crystal  system  method  remark  (+1/0) charge transition level above the VBM of 4H-SiC [eV]  E_CBM − ε(+1/0) in 4H-SiC [eV]  (+1/0) charge transition level above the a-SiO2 VBM [eV]  CTL (+1/0) depth below the a-SiO2 CBM [eV]
C_Si substitutional defect near the nitrided SiO2/4H-SiC(11-20) interface  on the 4H-SiC side, 3.7 Å from interface 1, site with 4 C nearest neighbors  HSE  one site in one model; this method missed its lab check  0.11  3.03  2.64  4.83